Simulation summary

When an O atom (bonded to 1 In and 3 Zn; 2.84 Å from the defect) at an O vacancy holding two H (charge +2; as one H on metal and a hydroxyl; the missing O was bonded to 1 In, 1 Ga and 1 Zn; nearest metals Ga at 1.6 Å, Zn at 2.0 Å, Zn at 3.0 Å, In at 3.0 Å and In at 3.6 Å) in amorphous InGaZnO<sub>4</sub> with a low mass density of 5.24 g cm⁻³ is calculated with r2SCAN (remark: such values missed their lab check; a learned potential made the glass), the ¹⁷O quadrupole coupling constant (C_Q) is 2.67 MHz and the quadrupolar asymmetry is 0.67. We ran HSE06 on Ta<sub>i</sub> in wurtzite GaN (remark: a lower state may be missing; spin-orbit coupling matters here, and is left out; less sure for a partly filled d or f shell; an unsure finite-size correction; the host's gap may be too narrow; the guest may have taken a host atom's site; this method missed its lab check) and found that its (5+/3+) transition level above the valence band is 0.80 eV and its (5+/3+) transition level below the conduction band is 2.41 eV. When CH<sub>2</sub>CCHC(CH<sub>2</sub>)OH* dissociation to CH<sub>2</sub>CCHC(CH<sub>2</sub>)O* + H* at the (111) surface of molybdenum is calculated with r2SCAN+rVV10//rev-vdW-DF2 (remark: the same calculation in rev-vdW-DF2 missed its lab check), the activation energy from the adsorbed reactant is 0.17 eV and the E<sub>a</sub>,app (from the gas-phase reactant) is -4.24 eV. When the reaction COH* → CO* + H* on Ni-terminated δ-Ni2Si(100) (axes b < a < c) is calculated with r2SCAN+rVV10//rev-vdW-DF2 (remark: not checked against measurements), the surface reaction energy ΔE, each adsorbate in its own cell is -1.61 eV.